Computed values

Task: estimate the r2SCAN result for V4Cr2Mn3 (space group P-3m1).
Answer: ω_p 2.93 eV, v_F,rms 3.27 ×10⁵ m/s, ρ·λ 21.9 ×10⁻¹⁶ Ω m², minimum plasma frequency 1.48 eV, maximum plasma energy ħω_p 3.43 eV and best-axis ρλ 16.0 ×10⁻¹⁶ Ω m²

Task: estimate the r2SCAN result for Rb3Li2GaMo4O16 (space group I-42d).
Answer: minimum molybdenum–oxygen bond distance d_min 1.73 Å, minimum gallium–oxygen bond distance d_min 1.83 Å, minimum lithium–oxygen bond distance d_min 1.93 Å and minimum rubidium–oxygen bond distance d_min 2.98 Å

Q: What does r2SCAN+rVV10 give for C24H26N4O4 (space group P-1)?
A: The average net Bader charge per C atom is 0.28 e, the average net Bader charge per H atom is 0.03 e, the average net Bader charge per O atom is -1.14 e and the average net Bader charge per N atom is -0.73 e.

Q: What does HSE06 give for FrLiZnPo2 (space group I-4m2)?
A: The calculated electronic band gap is 1.34 eV.

Task: estimate the r2SCAN result for Mg8Rh2Au (space group C2/m).
Answer: Fermi-level DOS projected onto Rh 4d orbitals (per eV per Rh atom) 0.31 and Fermi-level DOS projected onto Au 5d orbitals (per eV per Au atom) 0.046

Q: What does r2SCAN give for Hf4BN3 (space group Pm-3m)?
A: The G-modulus is 178 GPa, the Young's modulus (Y) is 433 GPa, the Poisson's ratio σ is 0.21, the mass per unit volume is 13.1 g/cm3, the bulk modulus (K) is 251 GPa and the universal anisotropy is 0.07.

Q: What does r2SCAN shifted to the HSE06 gap with spin–orbit coupling give for RbTl2YCl6 (space group R3)?
A: The optical absorption edge at 1 μm⁻¹ (direct transitions only) is 4.99 eV, the calculated offset of the absorption onset above the band gap is 0.12 eV, the optical absorption edge at 10 μm⁻¹ (direct transitions only) is 5.11 eV, the direct contribution to the absorption coefficient at 589 nm is 0.00 per μm and the η_max of an ideal 0.5 μm thick solar cell (direct transitions only) is 0.0 %.

Q: What does r2SCAN+rVV10 give for C12H10CuN4O4 (space group P2_1/c)?
A: The enthalpy of formation is -0.01 eV per atom.

Task: estimate the HSE06 result for Pr2ZnPdO6 (space group P2_1/c) (remark: 4f levels left out).
Answer: calculated electronic band gap 2.96 eV

Q: What does HSE06 give for C2H6FeO6 (space group P2_1/c)?
A: The calculated electronic band gap is 3.60 eV.

Q: What does r2SCAN give for Mg5Ag4Al (space group P4/mmm)?
A: The CIELAB lightness L* is 93, the color coordinate a* is -1, the b* is 0.00 and the C*_ab is 1.

Task: estimate the r2SCAN shifted to the HSE06 gap with spin–orbit coupling result for SbTeBr (space group P3m1).
Answer: calculated offset of the absorption onset above the band gap 0.17 eV, optical absorption edge at 10 μm⁻¹ (direct transitions only) 1.81 eV, direct contribution to the absorption coefficient at 589 nm 16 per μm and η_max of an ideal 0.5 μm thick solar cell (direct transitions only) 26.8 %